{"formula": "ScFeRu4Ga2", "sg": "P4/mmm", "xc": "r²SCAN", "closest Fe–Ru contact distance [Å]": 2.57, "closest Ru–Ga contact distance [Å]": 2.57, "closest Sc–Ru contact distance [Å]": 2.69}